Task: estimate the r2SCAN result for Pca2₁ ZrO2 with 6.25% Ti on the cation sites (coherent with the (001) plane of the polar phase at +1% biaxial strain, in its own most stable orientation, one SQS supercell (Zr30Ti2O64)) (remark: not checked against measurements).
Answer: min(apc, bpc, cpc) 5.034 angstrom, intermediate edge length of the pseudocubic cell 5.103 angstrom and longest pseudocubic lattice constant 5.341 angstrom